DD-PBE0 on HSE06 geometries predicts that Si on Hf's site next to Sn on Hf's site in monoclinic HfO2 [P21/c] (charge +1, spin 1/2, about C1 symmetry, nucleus: O with 1 O at 2.14 Å and 3 Hf at 2.14 to 2.18 Å, with the most spin) has an isotropic ¹⁷O hyperfine coupling a of -74.6 MHz, an axial ¹⁷O hyperfine coupling b (A∥ = a + 2b) of -96.4 MHz, a quadrupole coupling eQVzz/h of ¹⁷O of -8.77 MHz and a net spin on the atom (in its Voronoi cell) of 0.596 electrons.